DFT results

rhombohedral Co₄NiCu₃ (space group R3̄m) / PBEsol+DMFT / maximum long-time d-shell magnetic moment in the paramagnetic phase 0.925 μ_B / largest instantaneous d-shell magnetic moment 1.625 μ_B / mass enhancement factor 2.423
rhombohedral SrNiSb₂O₆ (space group R3) / PBEsol+DMFT / maximum long-time d-shell magnetic moment in the paramagnetic phase 1.875 μ_B / largest instantaneous d-shell magnetic moment 1.911 μ_B
tetragonal FeCoNi₂ (space group I4/mmm), +2.4% biaxial strain parallel to (001), zero out-of-plane strain / PBEsol+DMFT / maximum long-time d-shell magnetic moment in the paramagnetic phase 2.465 μ_B / largest instantaneous d-shell magnetic moment 2.719 μ_B
orthorhombic MoIr₃ (space group Cmcm) / PBEsol+DMFT / maximum long-time d-shell magnetic moment in the paramagnetic phase 0.078 μ_B / largest instantaneous d-shell magnetic moment 1.754 μ_B / mass enhancement factor 1.033
VWIn (space group P3m1) / PBEsol+DMFT / maximum long-time d-shell magnetic moment in the paramagnetic phase 0.063 μ_B / largest instantaneous d-shell magnetic moment 1.820 μ_B / mass enhancement factor 1.190
cubic Cr₃Ge (space group Fm3̄m) / PBEsol+DMFT / maximum long-time d-shell magnetic moment in the paramagnetic phase 0.611 μ_B / largest instantaneous d-shell magnetic moment 2.109 μ_B / mass enhancement factor 1.599
monoclinic Cr₂TaNbC₄ (space group P2/m) / PBEsol+DMFT / maximum long-time d-shell magnetic moment in the paramagnetic phase 1.384 μ_B / largest instantaneous d-shell magnetic moment 2.289 μ_B / mass enhancement factor 3.001
tetragonal Mn₄Co₂GaSi (space group P4̄m2), +1.2% isotropic strain within the (001) plane / PBEsol+DMFT / maximum long-time d-shell magnetic moment in the paramagnetic phase 2.733 μ_B / largest instantaneous d-shell magnetic moment 3.081 μ_B
trigonal Zr₂Nb₃CrN₆ (space group P3m1) / PBEsol+DMFT / maximum long-time d-shell magnetic moment in the paramagnetic phase 1.975 μ_B / largest instantaneous d-shell magnetic moment 2.493 μ_B
cubic MnCo₂Sn (space group Fm3̄m), +1% isotropic strain within the (111) plane / PBEsol+DMFT / maximum long-time d-shell magnetic moment in the paramagnetic phase 3.539 μ_B / largest instantaneous d-shell magnetic moment 3.691 μ_B
cubic Zn₃CuS₄ (space group P4̄3m), uniaxial [111] strain of +1% / PBEsol+DMFT / maximum long-time d-shell magnetic moment in the paramagnetic phase 0.055 μ_B / largest instantaneous d-shell magnetic moment 0.462 μ_B / mass enhancement factor 1.028
tetragonal Al₂Co₅Ni (space group I4/mmm), lattice parameters set to Fe₂Co₅Ni values / PBEsol+DMFT / maximum long-time d-shell magnetic moment in the paramagnetic phase 0.532 μ_B / largest instantaneous d-shell magnetic moment 1.483 μ_B / mass enhancement factor 1.860